cobalt metal (Co) in P6_3/mmc, O_i migration, ferromagnetic, highest transition state on the 3D diffusion path, O with 4 Co neighbors by RPBE (remark: rough, from a coarse k-mesh) => relaxation volume ΔV_rel 12.1 Å3
4H-SiC in P63mc, interstitial Au, in its lowest form at each charge by DFT-HSE06 (remark: not checked against measurements) => relaxation volume in charge state -1 with the Fermi level at the valence band maximum 20.9 Å3, relaxation volume (charge state -1, electron reservoir at the CBM) 20.5 Å3, strain derivative of the defect formation energy, dE_f/dε, for biaxial tension in the (001) plane, q = -1, EF at the VBM -422 meV/%, lowest slope of formation energy vs. tensile strain among defect orientations, uniaxial stress along [100], charge -1, Fermi level at the valence band maximum -172 meV/%, formation energy change per unit tensile strain under [100] uniaxial stress, highest value over orientations, q = -1, EF at the valence band maximum -165 meV/%
magnesium monoxide (MgO) in Fm-3m, complex formed by the magnesium vacancy and titanium replacing magnesium, lowest-energy state along the hop path by DFT-HSE06 (remark: not checked against measurements) => relaxation volume of the defect with charge 0 0.9 Å3
wurtzite zinc monoxide in P6_3mc, titanium replacing zinc, global-minimum configuration found for each charge state by DFT-HSE06 (remark: not checked against measurements) => relaxation volume in charge state +2 with the Fermi level at the valence band maximum 7.7 Å3, relaxation volume (charge state +2, electron reservoir at the CBM) 12.8 Å3, strain derivative of the defect formation energy, dE_f/dε, for biaxial tension in the (001) plane, q = +2, EF at the VBM -111 meV/%, formation energy change per unit tensile strain under [100] uniaxial stress, q = +2, EF at the valence band maximum -31 meV/%
monoclinic hafnium dioxide, interstitial potassium, lowest-energy state along the hop path by DFT-PBEsol (remark: a rival form or path lies close; not checked against measurements) => relaxation volume in charge state +1 with the Fermi level at the valence band maximum 14.5 Å3, relaxation volume (charge state +1, electron reservoir at the CBM) 16.0 Å3
RhAl in Pm-3m, Ti on Al's site by DFT-r2SCAN => relaxation volume in a 216-site supercell 3.5 Å3, nearest defect atom–Rh distance 2.59 Å, Bader charge on the Ti point-defect atom 1.54 e
α-quartz silicon(IV) oxide in P3_221, interstitial copper, lowest-energy state along the hop path by DFT-HSE06 (remark: not checked against measurements) => relaxation volume in charge state +1 with the Fermi level at the valence band maximum 9.0 Å3, relaxation volume (charge state +1, electron reservoir at the CBM) 25.9 Å3
B2 ruthenium monoaluminide in Pm-3m, silicon replacing aluminum by RPBE (remark: not checked against measurements) => relaxation volume ΔV_rel -2.5 Å3, rate of change of formation energy with (001) in-plane biaxial tensile strain 32 meV/%, dE_f/dε (uniaxial stress ∥ [100], tensile ε > 0) 11 meV/%